Calculated properties

According to r2SCAN with HSE06 band edges, K on Ba's site in Ba3As2P4O16 (C2/c) (site 8f at 0.21 0.07 0.77) (remark: further charges may be stable) has a (0/-1) defect level above the top of the valence band of 1.58 eV and a (0/-1) defect level below the bottom of the conduction band of 4.59 eV.
According to r2SCAN with HSE06 band edges, a substitutional fluorine impurity at the oxygen site (F_O) in β-B₂O₃ (Wyckoff position 4a (0, 0.25, 0.93)) (remark: further charges may be stable) has a (+1/-1) defect level above the top of the valence band of 5.89 eV and a (+1/-1) defect level below the bottom of the conduction band of 4.74 eV.
According to r2SCAN with HSE06 band edges, a substitutional carbon impurity at the oxygen site (C_O) in BaTi₅O₁₁ (barium titanium oxide) (#14) (crystallographic site 4e, x/a = 0.21, y/b = 0.57, z/c = 0.67) (remark: further charges may be stable) has a (+4/-2) defect level above the top of the valence band of 3.30 eV and a (+4/-2) defect level below the bottom of the conduction band of 0.98 eV.
At the r2SCAN with HSE06 band edges level, a ruthenium monovacancy (V_Ru) in BiRuSe (bismuth ruthenium selenide) (#14) (remark: further charges may be stable) shows a (+1/0) defect level above the top of the valence band of 0.49 eV, a (+1/0) defect level below the bottom of the conduction band of 0.45 eV, a (0/-1) defect level above the top of the valence band of 0.60 eV, a (0/-1) defect level below the bottom of the conduction band of 0.34 eV, a (-1/-2) defect level above the top of the valence band of 0.70 eV and a (-1/-2) defect level below the bottom of the conduction band of 0.24 eV.
According to r2SCAN with HSE06 band edges, a chlorine monovacancy (V_Cl) in Suzuki-type CdCl₈Na₆ (crystallographic site 24e, x/a = 0.24, y/b = 0, z/c = 0) (remark: further charges may be stable) has a (+1/-1) defect level above the top of the valence band of 4.06 eV and a (+1/-1) defect level below the bottom of the conduction band of 1.53 eV.
According to HSE, a hafnium monovacancy (V_Hf) in ordered Hf₀.₂₅Zr₀.₇₅O₂ (#1) (remark: further charges may be stable) has a (-1/-2) defect level above the top of the valence band of 1.80 eV, a (-1/-2) defect level below the bottom of the conduction band of 3.76 eV, a (-2/-4) defect level above the top of the valence band of 1.92 eV and a (-2/-4) defect level below the bottom of the conduction band of 3.63 eV.
According to HSE, a substitutional barium impurity at the rubidium site (Ba_Rb) in In₂O₁₆Rb₂Te₆ (#2) has a (+1/-1) defect level above the top of the valence band of 3.29 eV and a (+1/-1) defect level below the bottom of the conduction band of 1.02 eV.
According to r2SCAN+rVV10 with HSE06 band edges, a substitutional nitrogen impurity at the tellurium site (N_Te) in alpha-MoTe₂ has a (0/-1) defect level above the top of the valence band of 0.35 eV and a (0/-1) defect level below the bottom of the conduction band of 0.84 eV.
According to r2SCAN with HSE06 band edges, O vacancy in WSb2O6 (P-1) (site 2i at 0.31 0.12 0.44) (remark: further charges may be stable) has a (+2/0) defect level above the top of the valence band of 1.98 eV and a (+2/0) defect level below the bottom of the conduction band of 0.46 eV.
At the r2SCAN+rVV10 with HSE06 band edges level, an iodine monovacancy (V_I) in Na₂PbI₄ (sodium lead iodide) (#65) (Wyckoff position 4g (0.24, 0, 0)) (remark: further charges may be stable) shows a (+1/0) defect level above the top of the valence band of 2.14 eV, a (+1/0) defect level below the bottom of the conduction band of 1.42 eV, a (0/-1) defect level above the top of the valence band of 2.48 eV and a (0/-1) defect level below the bottom of the conduction band of 1.08 eV.
At the DD-RSH-CAM level, an oxygen monovacancy (V_O) in O₅PTa (#62) (Wyckoff position 4a (0, 0, 0)) (remark: further charges may be stable; By its imaginary polar vibration the perfect crystal would distort at 0 K, and these numbers are for the undistorted form) shows a (+2/+1) defect level above the top of the valence band of 5.25 eV, a (+2/+1) defect level below the bottom of the conduction band of 1.33 eV, a (+1/0) defect level above the top of the valence band of 5.51 eV and a (+1/0) defect level below the bottom of the conduction band of 1.06 eV.
At the r2SCAN with HSE06 band edges level, an oxygen monovacancy (V_O) in Y₂Mo₄O₁₅ (yttrium molybdenum oxide) (#14) (crystallographic site 4e, x/a = 0.28, y/b = 0.65, z/c = 0.08) (remark: further charges may be stable) shows a (+2/+1) defect level above the top of the valence band of 2.85 eV and a (+2/+1) defect level below the bottom of the conduction band of 1.95 eV.
At the HSE level, the hydrogen interstitial (Hᵢ) in LaSb₃Te₆ (#11) shows a (+1/-1) defect level above the top of the valence band of 0.48 eV and a (+1/-1) defect level below the bottom of the conduction band of 0.36 eV.
According to HSE, a hydrogen monovacancy (V_H) in C₁₅H₁₀Cl₂O (#2) (2i site at (0.39, 0.85, 0.26)) (remark: further charges may be stable) has a (+1/0) defect level above the top of the valence band of 0.85 eV and a (+1/0) defect level below the bottom of the conduction band of 2.11 eV.
At the HSE level, an yttrium-on-barium antisite (Y_Ba) in Ba₂Y₂O₅ (barium yttrium oxide) (#12) shows a (+1/0) defect level above the top of the valence band of 4.31 eV and a (+1/0) defect level below the bottom of the conduction band of 0.04 eV.
According to HSE, a substitutional boron impurity at the silicon site (B_Si) in Ir₃Si₅ (iridium silicide) (#14) (crystallographic site 4e, x/a = 0.26, y/b = 0.51, z/c = 0.71) has a (0/-1) defect level above the top of the valence band of 0.01 eV and a (0/-1) defect level below the bottom of the conduction band of 1.49 eV.